{"formula": "Sn_3 cluster on low-cristobalite SiO₂(101) with 4.9 single silanol groups per square nanometre", "case": "minimum-energy configuration found, non-reacted with the surface", "xc": "PBEsol", "remark": "the same calculation in r2SCAN+rVV10 missed its lab check; may include a change of the surface itself", "binding energy per atom against isolated adatoms (positive if bound) [eV]": 1.42, "energy to detach one atom as an isolated adatom [eV]": 2.47}
{"formula": "Rh 2-mer on clean Si(100) reconstructed p(2×2) with buckled dimers", "case": "minimum-energy geometry found, adsorbate–surface reaction allowed", "xc": "HSE06+D3(BJ)//r2SCAN+rVV10", "remark": "the same calculation in r2SCAN+rVV10 missed its lab check; an atom lies within the surface; includes the cost of raising sunken adatoms to the surface; it reacts with the surface, and a lower structure may well be missing; the program warned about an electronic state", "binding energy per atom against isolated adatoms (positive if bound) [eV]": 0.10}
{"formula": "3-atom Sb cluster on bare Ti-terminated TiN(111)", "case": "minimum-energy configuration found, non-reacted with the surface", "xc": "RPBE", "remark": "the same calculation in r2SCAN+rVV10 missed its lab check; the program warned about an electronic state; the slab's magnetism may be an artefact", "binding energy per atom against isolated adatoms (positive if bound) [eV]": 0.03, "energy to detach one atom as an isolated adatom [eV]": 0.08}